PBE run on GaNbO4 (gallium orthoniobate) [P2_1/c, monoclinic] finished: hole mass (harmonic mean over directions) = 1.544 m_e
LDA run on YSc2Al2N5 [R3m] (remark: doubtful: the gap is so narrow that the bands may be inverted) finished: hole mass (harmonic mean over directions) = 0.429 m_e
PBEsol run on ScAl2N3 [P63mc] finished: hole mass (harmonic mean over directions) = 2.033 m_e
rev-vdW-DF2 run on Y2CH2 [I-4m2] finished: hole mass (harmonic mean over directions) = 0.450 m_e
PBEsol run on BeZn3S4 [P3m1, trigonal] finished: hole mass (harmonic mean over directions) = 0.489 m_e, shear modulus (Hill average) = 37.66 GPa, Young's modulus (Hill average) = 97.98 GPa, elastic constant C11 = 130.8 GPa, elastic constant C12 = 58.91 GPa
revPBE+D3(BJ) run on RbAgO [P4/nmm, tetragonal] finished: hole mass (harmonic mean over directions) = 3.194 m_e
WC run on PbTi2GeO6 [P4mm, tetragonal] finished: hole mass (harmonic mean over directions) = 0.651 m_e
LDA run on 4H-zinc monosulfide, +0.8% biaxial strain in the (10-10) plane finished: hole mass (harmonic mean over directions) = 0.418 m_e, energy relative to the unstrained cell = 1.063 meV/atom, mean in-plane stress, positive in tension = 1.122 GPa; vs measured: unstrained ZnS (phase not stated): hole mass = 0.57 m_e (weighted average)